[r2SCAN+rVV10] C12H34B12N4 (P-1): hole mass 5° off [11−1] = 5.7 m_0, hole mass 19° off [1−11] = 19 m_0, hole mass 12° off [011] = 28 m_0
[r2SCAN+rVV10] C14H9Cu2N5S2 (P-1, no. 2): hole mass 4° off [101] = 1.8 m_0, m*_h (∥ [10−1]) = 2.1 m_0
[r2SCAN+rVV10] Bi2AlTe2BrCl4 (C2/c): hole effective mass along [010] = 0.51 m_0, m_h* along c = 0.89 m_0
[r2SCAN+rVV10] RbY2InSe4 (P-6m2): m_h* (ab plane) = 1.6 m_0, m_h* along c = 0.35 m_0
[DFT-r2SCAN] InZnON (Pmc21, no. 26): m_h* along c = 0.83 m_0, hole mass along the a-axis = 3.3 m_0, hole effective mass along [010] = 3.8 m_0
[r2SCAN+rVV10] In2PoS2 (I41md, no. 109): m_h* (ab plane) = 4.1 m_0, m_h* along c = 2.3 m_0
[r2SCAN+rVV10] SrAl2Se4 (Cccm): hole effective mass along [010] = 0.51 m_0, m_h* along c = 1.2 m_0, hole mass along the a-axis = 1.3 m_0
[DFT-r2SCAN] BiCsO2 (C2/c, no. 15): hole effective mass at 16 degrees from the crystallographic c direction = 1.3 m_0, hole effective mass along [010] = 5.5 m_0, hole effective mass at 16° from the normal to the bc plane = 12 m_0
[DFT-r2SCAN] Pt3Cu2O8 (P-1, no. 2): hole effective mass at 15° from the normal to the ac plane = 2.2 m_0, hole effective mass at 6° from the normal to the bc plane = 6.2 m_0, hole effective mass at 11 degrees from the crystallographic c direction = 7.9 m_0
[r2SCAN+rVV10] Ca3Sb2 (P-3m1, no. 164): m_h* (ab plane) = 1.1 m_0, m_h* along c = 0.19 m_0
[r2SCAN+U] V4MnK2O12 (P21/c, no. 14): m_h* along c = 2.7 m_0, hole effective mass along [010] = 2.9 m_0
[r2SCAN+rVV10] AgCm2Cl8 (C2/m, no. 12): hole effective mass along [010] = 2.6 m_0, hole effective mass at 14 degrees from the crystallographic c direction = 9.4 m_0